Simulation summary

DFT-r2SCAN predicts that the point defect P_{Te} in CaGeTe2 (R-3m) (1 out of 14) has an energy of substitution of 1.38 eV.
optB86b-vdW gives the point defect Cd_{In} (site 1 of 3) in In3Sc2YN6 (Pmm2) (1 out of 6) (remark: doubtful: it includes the strain energy of another functional's geometry) an energy of substitution of 1.56 eV.
DFT-PBEsol gives the point defect Fe_{W} in Rh3W (P6_3/mmc) (1 out of 6) an energy of substitution of 1.00 eV.
DFT-HSE06 predicts that the point defect Pb_{In} (site 3 of 4) in Al3In4As2Sb5 (Cm) (1 out of 12) (remark: doubtful: it includes the strain energy of another functional's geometry) has an energy of substitution of 1.22 eV.
DFT-r2SCAN gives the point defect Au_{Cd} (site 2 of 2) in Zn3Cd2MgSe6 (Cm) (1 out of 6) an energy of substitution of 2.44 eV.
DFT-r2SCAN gives the point defect Sn_{As} in AgRb5As2 (R-3m) (1 out of 8) an energy of substitution of 1.47 eV.
PET-MAD-S 1.6 (machine-learned potential) gives the point defect As_{Sb} in Pd4Mg3Sb (R-3m) (1 out of 4) an energy of substitution of 0.43 eV.
optB88-vdW predicts that the point defect B_{C} (site 3 of 4) in TaSi3C4 (P3m1) (1 out of 16) (remark: doubtful: it includes the strain energy of another functional's geometry) has an energy of substitution of 0.75 eV.
DFT-r2SCAN gives the point defect Ti_{V} in Cr3Si-type V3As (1 out of 24) an energy of substitution of 0.22 eV.
MACE-MPA-0 (machine-learned potential) gives the point defect Ni_{Cu} in SnCuCa (P4/nmm) (1 out of 8) an energy of substitution of -0.03 eV.
DFT-PBEsol gives the point defect Zn_{In} in ordered In0.25Ga0.75N (R3m) (1 out of 4) an energy of substitution of 0.49 eV.
AM05 gives the point defect Cd_{Ga} in Ga2Sr3As4 (C2/m) (1 out of 6) (remark: doubtful: it includes the strain energy of another functional's geometry) an energy of substitution of 0.30 eV.